Pt$_{7}$Cu$_{4}$ in P$\bar{1}$, neutral Cu vacancy (V$_{\mathrm{Cu}}$) (site 1 of 2), Cu-rich limit, 33-atom supercell
functional: HSE06 hybrid DFT
remark: doubtful: it includes the strain energy of another functional's geometry
defect formation enthalpy ΔH$_{f}$: 1.4 eV

CoNi in R-3m
functional: DFT-LDA
N(E) within ~0.4 eV of E$_{F}$: 1.318 states/eV per atom
spin polarisation in the vicinity of the Fermi level: -53.46 %
largest atomic spin magnetic moment: 1.560 μ_B
observed: CoNi (Fm-3m): ordered moment = 1.8 μB (for Co, neutron diffraction)

MoNiAs in P$\bar{6}$2m
functional: DFT-LDA
N(E) within ~0.2 eV of E$_{F}$: 0.819 states/eV per atom

ZrOsAs in P31m, neutral As vacancy (V$_{\mathrm{As}}$) (next to 3 Os and 6 Zr), 27-atom supercell
functional: HSE06 hybrid DFT
N(E) within ~0.4 eV of E$_{F}$: 0.265 states/eV per atom

MgFe$_{2}$(10$\bar{1}$0) surface in P6$_{3}$/mmc, 4.1 Å thin film
functional: HSE12
N(E) within ~0.2 eV of E$_{F}$: 0.205 states/eV per atom
spin polarisation in the vicinity of the Fermi level: 7.84 %
largest atomic spin magnetic moment: 3.222 μ_B

Mg$_{6}$ZnGa in Amm2, Cd on the Ga site (Cd$_{\mathrm{Ga}}$), sublattice concentration 1/8
functional: BLYP
remark: doubtful: it includes the strain energy of another functional's geometry
substitution energy: -0.1 eV

Pd$_{2}$Cu$_{3}$Ga$_{8}$ in Cmmm, Si on the Ga site (Si$_{\mathrm{Ga}}$) (next to 4 Cu, 4 Ga and 2 Pd), sublattice concentration 1/16
functional: PET-OMat-S (machine-learned potential)
substitution energy: 0.3 eV

Ag2Cu2TeO6, (010) film, about 9 Å thick (on the ordered crystal's own axes), with Cr for the outermost Cu
functional: BEEF-vdW
vacuum work function: 4.5 eV

Y$_{4}$AuAg$_{3}$ in P4/mmm, neutral Y-on-Au antisite defect (Y$_{\mathrm{Au}}$), supercell size: 32 atoms, reference: pure elements
functional: DFT (PBEsol)
defect formation enthalpy ΔH$_{f}$: 3.0 eV

Nb2WMo in Fm-3m
functional: r2SCAN meta-GGA
N(E) within ~0.2 eV of E$_{F}$: 0.577 states/eV per atom
avg. Fermi velocity v$_{F}$: 8.141 10⁵ m/s

RuCu$_{3}$Al$_{6}$ in P3m1, Fe on the Al site (Fe$_{\mathrm{Al}}$) (site 3 of 6), sublattice concentration 1/24
functional: HSE06 hybrid DFT
N(E) within ~0.4 eV of E$_{F}$: 0.190 states/eV per atom
spin polarisation in the vicinity of the Fermi level: -1.25 %
net spin magnetization integrated over the cell: 4.126 μ_B
largest atomic spin magnetic moment: 3.563 μ_B

Au$_{2}$SnSb in R3m
functional: MACE-MPA-0 (machine-learned potential)
compression modulus: 67 GPa